Simulation summary

When an In atom (neighbours O at 2.11, 2.16, 2.17 and 2.25 Å; nearest metal Zn at 2.90 Å; 4.98 Å from the defect) with the most spin in its sphere at an O vacancy holding one H (charge 0; as H on metal; the missing O was bonded to 1 In, 1 Ga and 1 Zn; nearest metals Zn at 1.7 Å, In at 2.0 Å, Ga at 2.4 Å, Ga at 3.4 Å and Ga at 3.6 Å) in melt-quenched amorphous InGaZnO4 (quench rate 3 K/ps) is calculated with r2SCAN (remark: not checked against measurements; a learned potential made the glass; this method's Ga and In couplings were 30 to 70% too small in two measured radicals; the isotropic part lacks core polarization; this form is never the stable one in HSE06), the ¹¹⁵In isotropic hyperfine coupling constant is 2325 MHz, the principal value of A(¹¹⁵In) with the smallest magnitude is 2258 MHz, the A_mid(¹¹⁵In) (hyperfine principal value of intermediate magnitude) is 2266 MHz and the principal value of A(¹¹⁵In) with the largest magnitude is 2451 MHz.